DFT results

- orthorhombic CaGe2O5 in Pbam, Au_Ge center (6-fold site), on 1 of 8 sublattice sites: vdW-DF-C09 total spin moment per cell 0.993 μ_B, largest on-site spin moment 0.349 μ_B
- rhombohedral CaLaPTe in R3m, neutral V_La center, cell size N_atoms = 28: DFT-r2SCAN (remark: doubtful: the moment doesn't fit the electron count, so bands are partly filled on this k-mesh) total spin moment per cell 2.498 μ_B, largest on-site spin moment 0.493 μ_B
- Mn3CoAl4 in P4/mmm: r²SCAN+rVV10 total spin moment per cell 31.58 μ_B, largest on-site spin moment 2.893 μ_B
- tetragonal SrGaAlS4 in P4/nbm, Hg_Al center, on 1 of 4 sublattice sites: DFT (LDA) (remark: doubtful) total spin moment per cell 0.000 μ_B, largest on-site spin moment 0.000 μ_B
- Li17CoO18 in R3m, far pair: Hartree-Fock total spin moment per cell 10 μ_B, largest on-site spin moment 3.478 μ_B
- In2GaP3 in Pmm2, neutral In vacancy (site 1 of 3), 24-atom cell: AM05 (remark: doubtful) total spin moment per cell 0.000 μ_B, largest on-site spin moment 0.000 μ_B
- rhombohedral K2ScTlBr6 in R3, neutral V_K center (site 2 of 2), cell size N_atoms = 30: DFT-r2SCAN total spin moment per cell 1 μ_B, largest on-site spin moment 0.231 μ_B
- monoclinic TlCr5Se8 in C2/m, neutral Se_Cr center (site 1 of 3), cell size N_atoms = 28: DFT-r2SCAN total spin moment per cell 28 μ_B, largest on-site spin moment 3.139 μ_B
- Cs2TlAs in P21/m, Hg substituting for Tl, 12.5% Hg: DFT-r2SCAN (remark: doubtful) total spin moment per cell 0.456 μ_B, largest on-site spin moment 0.044 μ_B
- orthorhombic Zn3Ga2Si3N8 in Cmm2, neutral V_N center (next to 1 Ga, 1 Si and 2 Zn), cell size N_atoms = 32: DFT-r2SCAN (remark: doubtful) total spin moment per cell 0.333 μ_B, largest on-site spin moment 0.039 μ_B
- monoclinic Ga6PAs5 in Pm, Sn_As center (site 3 of 5), on 1 of 10 sublattice sites: DFT-PBEsol (remark: doubtful) total spin moment per cell 0.345 μ_B, largest on-site spin moment 0.071 μ_B
- tetragonal CdHgTe2 in I-42d, Au_Cd center, on 1 of 8 sublattice sites: PBEsol0 (remark: doubtful) total spin moment per cell 3 μ_B
- orthorhombic Ca2SnS4 in Pbam, neutral V_Sn center, cell size N_atoms = 28: DFT-r2SCAN total spin moment per cell 4 μ_B, largest on-site spin moment 0.594 μ_B
- tetragonal FeAlO4 in I4_1md, neutral Fe_Al center, cell size N_atoms = 36: WC (remark: not the ground state) total spin moment per cell 19 μ_B, largest on-site spin moment 2.053 μ_B
- trigonal CdHgS2 in P3m1, Bi_S center (next to 4 Cd), on 1 of 16 sublattice sites: r²SCAN+D3(BJ)-ATM (remark: doubtful: the moment doesn't fit the electron count, so bands are partly filled on this k-mesh) total spin moment per cell 0.693 μ_B, largest on-site spin moment 0.220 μ_B
- Mg2ScNbO6 in R3, P substituting for O (site 1 of 2), 1 in 24: DFT-PBEsol total spin moment per cell 1 μ_B, largest on-site spin moment 0.395 μ_B